DFT results

Task: estimate the r²SCAN + spin-orbit coupling result for positive charge carriers (holes) in orthorhombic PO2F [P212121] (remark: The holes are so heavy that they may hop rather than move in bands, which the calculation assumes).
Answer: 900 K Seebeck coefficient when doped to 1e+18 carriers per cubic centimeter 880 μV K⁻¹, 900 K Seebeck coefficient when doped to 1e+19 carriers per cubic centimeter 682 μV K⁻¹, 900 K Seebeck coefficient when doped to 1e+20 carriers per cubic centimeter 483 μV K⁻¹ and 900 K Seebeck coefficient when doped to 1e+21 carriers per cubic centimeter 285 μV K⁻¹

Task: estimate the r2SCAN result for orthorhombic KAgNpS3 [Cmcm] (T/K = 300).
Answer: median speed of heat-carrying phonons along the lowest-κ direction 1.1 km s⁻¹ and median τ of heat-carrying phonons along the direction of lowest κ 17 ps

Q: What does r2SCAN give for trigonal Sr3P6O6N8 [P-3]?
A: The largest phonon frequency in the Brillouin zone is 1273 cm⁻¹, the highest longitudinal-optic mode frequency at the Brillouin zone centre is 1273 cm⁻¹, the average phonon wavenumber is 534 cm⁻¹, the Debye temperature from the mean lattice vibrational frequency is 1025 K, the largest gap in the vibrational density of states (VDOS) is 35 cm⁻¹ and the ZPE is 99.3 meV/atom.

Task: estimate the r2SCAN result for BaY2O4 [Cmcm].
Answer: rms vibrational amplitude of Ba in the a direction at 298 K 0.074 angstrom, Ba rms displacement from equilibrium along b, ⟨u_b²⟩^(1/2), at 298 K 0.090 angstrom, Ba c-axis RMS displacement at 298 K 0.085 angstrom, rms vibrational amplitude of Y in the a direction at 298 K 0.070 angstrom, Y rms displacement from equilibrium along b, ⟨u_b²⟩^(1/2), at 298 K 0.074 angstrom and Y c-axis RMS displacement at 298 K 0.070 angstrom

Q: What does r²SCAN+U give for monoclinic Sr7Mn4O15 [P21/c] (T/K = 600)?
A: The third-order force as a percentage of the second-order force for classical thermal displacements is 20, the Γ_4ph as a percentage of Γ_total for heat-carrying phonons is 18 and the percentage contribution of tunneling to thermal conductivity is 58.

Q: What does r²SCAN+U give for LaCrSeO6 [P-31c]?
A: The vibrational free energy at 50 K is 73 meV/atom, the vibrational free energy at 100 K is 72 meV/atom, the vibrational free energy at 200 K is 64 meV/atom, the vibrational free energy at 298 K is 49 meV/atom, the vibrational free energy at 600 K is -30 meV/atom and the vibrational free energy at 1000 K is -190 meV/atom.

Task: estimate the r2SCAN result for tetragonal BaPr2ZnO5 [I4/mcm].
Answer: ΔHf -3.00 eV per atom

Q: What does r2SCAN give for monoclinic Sr3CaHf4O12 [Pm]?
A: The electronic contribution to the dielectric constant is 4.08, the ionic dielectric constant is 25.6, the refraction index is 2.02, the refractive index anisotropy (Δn) is 0.012, the normal-incidence reflectivity from ε∞ is 0.114 and the electronic polarizability αe is 32.5 Å³ per formula unit.

Task: estimate the r²SCAN+U result for rhombohedral Mn2ZrSnO6 [R3] (T/K = 300).
Answer: κ_lat 7.1 W m⁻¹ K⁻¹, lattice thermal conductivity without isotope scattering 7.1 W m⁻¹ K⁻¹, phonon thermal conductivity for a grain size of 100 nm 4.4 W m⁻¹ K⁻¹, thermal diffusivity of the lattice 2.6 mm²/s, volumetric specific heat at constant volume 2.74 MJ/(m³ K) and heat-capacity-weighted anharmonic linewidth-to-frequency ratio in percent 2.4

Q: What does r²SCAN+rVV10 give for rhombohedral KGdTe2 [R-3m] (T/K = 300)?
A: The third-order force as a percentage of the second-order force for classical thermal displacements is 22, the Γ_4ph as a percentage of Γ_total for heat-carrying phonons is 12 and the percentage contribution of tunneling to thermal conductivity is 3.

Q: What does r2SCAN give for tetragonal AgCuPS4 [I-4]?
A: The average Ag vibrational frequency ωav is 77 cm⁻¹, the average Cu vibrational frequency ωav is 131 cm⁻¹, the average P vibrational frequency ωav is 379 cm⁻¹ and the average S vibrational frequency ωav is 248 cm⁻¹.

Q: What does r2SCAN give for orthorhombic Ti4C3O [Cmmm]?
A: The ΔHf is -1.50 eV per atom.